tetragonal Y4MgIn3 (I4/mmm) / r²SCAN / bulk modulus B: 58 GPa
monoclinic SrCoPaO5 (C2/c) / r²SCAN+U / occupation n_2p per O atom: 4.9 / normalized first moment of the occupied O 2p projected density of states about the VBM: -2.24 eV
monoclinic Ra2LaNbO6 (C2/m) / r²SCAN + spin-orbit coupling / valence-band spin splitting: 0.00 meV / valence-band spin-splitting coefficient α: 0.00 eV Å / energy separation of the spin-split conduction bands: 0.00 meV / CB spin-splitting coefficient α: 0.00 eV Å
triclinic TlZnBr3 (P1) / r²SCAN+rVV10 / convex hull distance ΔE_hull: 15 meV per atom / cohesive energy Ec: 2.68 eV atom⁻¹ / D_calc: 5.47 g/cm³ / energy of formation including the spin-orbit interaction: -0.948 eV atom⁻¹
monoclinic SrCo3O(PO4)3 (P2_1/m) / r²SCAN+U / convex hull distance ΔE_hull: 49 meV per atom / D_calc: 3.96 g/cm³
tetragonal HfNiPd (I4mm) / r²SCAN / Hf-5d N(EF) per eV per Hf atom: 0.83 / Ni-3d N(EF) per eV per Ni atom: 0.49 / Pd-4d N(EF) per eV per Pd atom: 0.19
TiMn5Al4 (P4/mmm) / r²SCAN / avg. Bader vol. (Ti): 10.8 Å3 / avg. Bader vol. (Mn): 16.3 Å3 / avg. Bader vol. (Al): 12.2 Å3
Ca4IrO6 (R-3c) / r²SCAN / C11: 157 GPa / C12: 104 GPa / C13: 79.2 GPa / C33: 267 GPa / C44: 65.1 GPa / C14: 3.6 GPa
trigonal TiTa2Te4Se2 (P3m1) / r²SCAN+rVV10 / first-neighbor distance r(Ti–Se): 2.61 Å / first-neighbor distance r(Ta–Te): 2.79 Å
triclinic RbAg2ReBr8 (P-1) / r²SCAN+rVV10 / Ag-4d N(EF) per eV per Ag atom: 0.21 / Re-5d N(EF) per eV per Re atom: 0.47 / Br-4p N(EF) per eV per Br atom: 0.21
Ti2Mo4Si5 (Ibam) / r²SCAN / occupation n_3d per Ti atom: 2.9 / centroid of the occupied Ti 3d PDOS (EF = 0): -2.18 eV / occupation n_4d per Mo atom: 5.5 / centroid of the occupied Mo 4d PDOS (EF = 0): -3.04 eV / occupation n_3p per Si atom: 2.8 / centroid of the occupied Si 3p PDOS (EF = 0): -4.17 eV
tetragonal Ba2Au4ZnGe3 (P-4m2) / r²SCAN / avg. Bader vol. (Ba): 25.2 Å3 / avg. Bader vol. (Au): 25.5 Å3 / avg. Bader vol. (Zn): 15.6 Å3 / avg. Bader vol. (Ge): 19.4 Å3
orthorhombic FeSb4 (C222_1) / r²SCAN / occupation n_3d per Fe atom: 7.2 / normalized first moment of the occupied Fe 3d projected density of states about the VBM: -1.16 eV / occupation n_5s per Sb atom: 1.7 / normalized first moment of the occupied Sb 5s projected density of states about the VBM: -9.35 eV / occupation n_5p per Sb atom: 3.3 / normalized first moment of the occupied Sb 5p projected density of states about the VBM: -3.22 eV
hexagonal La2CoGe3 (P6/mmm) / r²SCAN / relative change in magnetic moment per unit volumetric strain, (dM/M)/(dV/V): 1.56 / incompressibility K: 80.8 GPa
trigonal KNiPuF6 (P312) / r²SCAN+U shifted to the HSE06 gap / ordinary-ray index of refraction at a wavelength of 589 nm: 1.47 / refractive index along the c axis at 589 nm: 1.43
cubic Ti6Pd7Al16 (Fm-3m) / r²SCAN / avg. Bader vol. (Ti): 13.1 Å3 / avg. Bader vol. (Pd): 31.5 Å3 / avg. Bader vol. (Al): 9.4 Å3